Simulation summary

| Compound | Symmetry | Case | Method | Remark | Result |
|---|---|---|---|---|---|
| amorphous HfO₂ with 6.7 OH/nm² | - | (dimethylamino)trimethylsilane adsorbed, 1.19 nm² slab cell, gas phase at 10 Pa | transition-state theory on optB88-vdW//r²SCAN+rVV10 | not checked against measurements; one patch of a glass that a learned potential made | log10 of the equilibrium fractional coverage by the intact molecule at 250 °C, ignoring reactions -4.9 |
| model SiOCH: methylated a-SiO₂, 2.8 Si-CH₃ nm⁻², 1.4 OH nm⁻² | - | phenol adsorbed, supercell area of 1.45 nm² | HSE06-D3(BJ)//r²SCAN+rVV10 | not checked against measurements; one patch of a glass that a learned potential made; the slab may have a lower form | non-dissociative adsorption energy (negative if bound) -0.93 eV |
| In-Ga-O in the amorphous phase (In:Ga at. ratio 1:1) | - | Ga atom (with a share of the trapped electrons; neighbours O at 1.86, 1.88 and 1.89 Å; nearest metal Ga at 2.45 Å; 1.58 Å from the defect) at an O vacancy (charge 0; the missing O was bonded to 1 In and 2 Ga; nearest metals Ga at 1.4 Å, Ga at 1.6 Å, In at 2.6 Å, In at 3.8 Å and In at 3.9 Å) | r²SCAN | such values missed their lab check; a learned potential made the glass; the sign means little, as η is near 1 | nuclear quadrupole coupling constant C_Q of ⁷¹Ga 20.6 MHz; asymmetry η_Q of the quadrupole coupling tensor 0.86 |
| β-trisilicon tetranitride | #176 | pair made of the O interstitial and a Si monovacancy, charge +3, spin 1/2, about C1 symmetry, nucleus: Si with 4 N at 1.71 to 1.77 Å, 2.68 Å from the atom with the most spin | r²SCAN on HSE06 geometries | the isotropic part lacks core polarization | isotropic ²⁹Si hyperfine parameter A_iso -37.9 MHz; ²⁹Si anisotropic hyperfine parameter b (with A∥ = a + 2b) -3.88 MHz |
| the gas-phase dissociative electron attachment e⁻ + MoHCl3 → MoHCl2 + Cl⁻ | - | - | CCSD(T)//ωB97X-D3(BJ) | not checked against measurements | thermodynamic energy threshold E_thr at 0 K 0.35 eV |
| β-gallium sesquioxide | #12 | Se-for-O substitution, threefold O site next to two octahedrally coordinated Ga atoms, charge-neutral defect, isotropic average | HSE06 (partly with r²SCAN force constants) + T-matrix and Boltzmann transport | the same calculation in r2SCAN missed its lab check | number density of defects degrading the 300 K lattice thermal conductivity by 10% 7.7e+19 per cm³ |
| reaction 5 CoSi(s) + Co(tmeda)Cl2(g) → 3 Co2Si(s) + 1/2 Si3N4(s) + 2 C(s) + 1/2 SiCl4(g) + 4 CH4(g) | - | tmeda: tetramethylethylenediamine | rev-vdW-DF2 | this method missed its lab check, putting depositions too far uphill | reaction energy (electronic) -5.23 eV; reaction Gibbs energy at 200 °C with all gaseous species at partial pressures of 1 bar -7.78 eV; reaction Gibbs energy at 300 °C with all gaseous species at partial pressures of 1 bar -8.22 eV; reaction Gibbs energy at 400 °C with all gaseous species at partial pressures of 1 bar -8.65 eV |
| H interstitial defect in amorphous In₂O₃ | - | charge state -1, H bonded to two In atoms (1.81 and 2.01 Å), closest O 2.62 Å away from H | r²SCAN | a learned potential made the glass; this method's wavenumbers just missed their lab check | highest harmonic vibrational frequency of H 1571 cm-1; q_Bader(H) -0.43 e |
| gas-phase reaction CH3CH2OH + Si(O)(OSiH3)3 → CH2CH2OH + Si(OH)(OSiH3)3 | - | second reactant: a molecular model of a non-bridging oxygen, which is an Si-O radical; surface modeled: silica | ωB97X-D3(BJ) | - | r(O–H) for the bond formed in the second product 0.96 Å; Mayer bond order between the newly bonded O and H atoms in the second product 0.93; Hirshfeld charge of the reaction-site O atom in the second product -0.31 e |
| a-InGaZnO₄ (low density, 4.75 g/cc) | - | O atom (bonded to 3 Ga at 1.87 to 1.96 Å), quenched sample no. 7, free of defects | r²SCAN | such values missed their lab check; a learned potential made the glass | ¹⁷O QCC (C_Q) 5.14 MHz; asymmetry η_Q of the quadrupole coupling tensor 0.14 |
| diamond cubic Si | Fd-3m | interstitial Zr, in its lowest form at each charge | HSE06 | the spin is unsure | relaxation volume in charge state +1 with the Fermi level at the valence band maximum 15.7 Å^3; trace of the relaxation volume tensor for q = +1, E_F at the CBM 12.9 Å^3; dE_f/dε_∥ ((001) biaxial strain, tension positive, charge state +1, E_F = E_VBM) -121 meV/%; dE_f/dε (uniaxial stress ∥ [110], tensile ε > 0, q = +1, E_F = E_VBM) -56 meV/% |
| WSi2 | I4/mmm | C11b structure, in shear on (001) along [110], other stresses relaxed | r²SCAN | - | strain normal to the shear plane at 1.4% shear strain 0.0 %; strain normal to the shear plane at 3.5% shear strain 0.0 %; strain normal to the shear plane at 7% shear strain 0.1 %; strain normal to the shear plane at 10.5% shear strain 0.4 %; strain normal to the shear plane at 14% shear strain 0.7 %; strain normal to the shear plane at 17.5% shear strain 1.2 % |
| otherwise unpassivated GaN(10-10) surface | - | reaction C2H5* → H* + C2H4(g) (β-hydride elimination; the group's β H atom goes to a surface Ga atom that is two bonds from its site) at two bonded surface atoms (Ga-C2H5 and N-H), surface supercell of 1.32 nm² | transition-state theory on rev-vdW-DF2//r²SCAN+rVV10 | not checked against measurements; the products lie above the transition state | log10(k/s⁻¹) at 700 °C 6.3; log10(k/s⁻¹) at 900 °C 7.5; log10(k/s⁻¹) at 1100 °C 8.3 |
| Os | P63/mmc | free-standing 0.86 nm thick (0001) film, 4 atomic layers | PBEsol on rescaled r²SCAN geometries | this method missed its lab check on elements' work functions | workfunction ϕ 5.43 eV |
| amorphous Al₂O₃ with 7.2 OH groups/nm² | - | O atom (in a molecule with no bond to the surface; bonded to H and O; accepting an H bond from O, donating an H bond to O; one of 2 alike) of intact adsorbed H2O2, θ = 0.90 nm⁻² | r²SCAN+rVV10 | one small patch, and a learned potential made the glass; the surface is metastable, as it has a lower form | d(O–H) 1.00 Å; O-O bond distance 1.46 Å; hydrogen-bond distance to the H of the donor O–H group 2.17 Å; H-bond distance between its own H and the accepting O atom 1.63 Å; z coordinate relative to the highest non-hydrogen atom of the slab without adsorbate -1.0 Å |
| the reaction SiHF* → SiH* + F* on Ru(0001) | - | - | r²SCAN+rVV10//rev-vdW-DF2 | not checked against measurements; a bond is so stretched that an adsorbate may be little more than its pieces | ΔE of reaction with adsorbates at infinite separation 1.15 eV |
| amorphous indium gallium zinc oxide with an atomic ratio of In:Ga:Zn = 4:2:3 | - | O atom (bonded to 1 In, 1 Ga and 2 Zn; 2.93 Å from the defect) at an O vacancy (charge +2; the missing O was bonded to 2 In and 1 Ga; nearest metals In at 2.3 Å, In at 2.3 Å, Ga at 2.4 Å, Zn at 2.6 Å and Zn at 3.4 Å) | r²SCAN | not checked against measurements; a learned potential made the glass; without the cell's charged background, about 0.2 eV higher per unit of positive charge; with the core hole its sign may differ | initial-state O 1s core-level shift (CLS) from the mean O binding energy in the defect-free film 0.33 eV; initial-state O 1s core-level binding energy shift relative to the same atom in the defect-free structure 0.10 eV |
| 2H-stacked WSe₂ (P63/mmc) in which niobium substitutes for 4.17% of the tungsten atoms (impurity density 6.7×10²⁰ cm⁻³) | - | periodically doped bulk layered solid, neutral dopants, cell held at the pristine r2SCAN+rVV10 size and shape, no spin-orbit interaction | HSE06 on r²SCAN+rVV10 geometries | this method missed its lab check | optical effective mass of the undoped host at the same hole concentration in the rigid-band approximation 0.778 m_e; rigid-band unscreened plasma energy of the pristine host at equal hole density 1.09 eV |
| OH-terminated monoclinic ZrO₂(-111) (4.5 bridging OH nm⁻²) | - | loss peak (mostly the O-H stretch of OH bonded to two Zr; the lower in wavenumber of 2 such) in the infrared difference spectrum (after less before, reacting groups only, field normal to the surface, 20 cm-1 line width) of the step O-H* + MoO2Cl2 → O-MoO2Cl* + HCl, simulation cell of 1.3 nm² | r²SCAN+rVV10 | not checked against measurements; the product may have lower forms | loss of infrared intensity per cell, expressed as that of a single line of equal height 5.0 km/mol |
| SiF₂(SiH₃)₂ + H₂O₂ reaction yielding SiF₂(OOH)(SiH₃) + SiH₄ in water | - | pure water as a continuum only, non-dissociated solutes at 1 mol/L | ωB97M-V/C-PCM//B3LYP-D4 | checked against only a few measurements | ΔG at 25 °C -105.2 kJ mol⁻¹ |
| gas-phase reaction AlH(CH3)Cl → AlHCl + CH3 | - | - | RPBE//PBE0-D3(BJ) | not checked against measurements | molar enthalpy of reaction at 298 K 307.8 kJ mol⁻¹ |
| rutile magnesium difluoride | - | As-for-F substitution | r²SCAN | a lower state may be missing; the spin is unsure | unpaired electron count at charge +4 0.0 |
| V_O with added Cl near the a-SiO₂/a-InGaZnO₄ interface (model 2) | - | z = 0.4 Å into amorphous SiO₂, with z = 0 at interface 1 | HSE06 | one site in one model; shallow levels aren't counted; includes a wider rearrangement of the stack | lowest-formation-energy charge state across the whole amorphous InGaZnO₄ band gap 1 e |
| Cu atom dissolved interstitially in amorphous Ta₄N | - | geometry-optimized from the largest cavities, site average | PBEsol on r²SCAN geometries | not checked against measurements; a learned potential made the glass | solution energy referenced to bulk Cu -0.33 eV |